Computed values

r2SCAN+rVV10 predicts that tetragonal Ti₅Sc₂Mg₂O₂N₇ [I4/mmm] has a magnetic moment of 0.00 μB per atom. HSE06 gives La3Al5O12 [Ia-3d] a magnetic moment of 0.00 μB per atom.